DFT results

crystal; symmetry; case; theory; result
FeRh4AuGa2; P4/mmm, #123; -; DFT-HSE06; "average DOS within approximately ±0.4 eV of the Fermi level 0.375 states/eV per atom; spin polarization around the Fermi energy -27.11 %; maximum local spin moment 3.642 μ_B"
B11 TiAg; P4/nmm, #129; Sb at the Ti position (Sb_Ti), 1 out of 16; DFT (LDA); average DOS within approximately ±0.4 eV of the Fermi level 0.669 states/eV per atom
PtCu3; I4/mmm, #139; -; DFT-r2SCAN; average DOS within approximately ±0.4 eV of the Fermi level 0.345 states/eV per atom
AuAg3In2; P3m1; -; DFT (LDA); average DOS within approximately ±0.4 eV of the Fermi level 0.315 states/eV per atom
LuAuSi; P-6m2, #187; Ge at the Si position (Ge_Si), 1 out of 8; DFT-HSE06; average DOS within approximately ±0.4 eV of the Fermi level 0.175 states/eV per atom
Ti2NbRh2Cu2Al; Pmm2; -; mBEEF; average DOS within approximately ±0.4 eV of the Fermi level 0.765 states/eV per atom
MgAg2AsS4; I-4; neutral Mg vacancy, 32-atom cell; MS0; average DOS within approximately ±0.4 eV of the Fermi level 0.275 states/eV per atom
Mg2VO4; Fd-3m; -; DFT (LDA); "average DOS within approximately ±0.4 eV of the Fermi level 0.363 states/eV per atom; spin polarization around the Fermi energy 99.57 %; maximum local spin moment 1.040 μ_B"
4Hb-TaS2; P63/mmc; Te substituting for Ta (site 1 of 2), 25% Te; HISS; average DOS within approximately ±0.4 eV of the Fermi level 0.397 states/eV per atom
Sc2Ru3Ni; R-3m, #166; Hf at the Sc position (Hf_Sc), 1 out of 8; DFT-PBEsol; average DOS within approximately ±0.4 eV of the Fermi level 0.867 states/eV per atom
Nb3S4; P6_3/m, #176; Ir at the Nb position (Ir_Nb), 1 out of 12; r²SCAN+rVV10; average DOS within approximately ±0.4 eV of the Fermi level 0.385 states/eV per atom
Mg4IrRh3; R-3m, #166; -; r²SCAN+SOC; average DOS within approximately ±0.4 eV of the Fermi level 0.703 states/eV per atom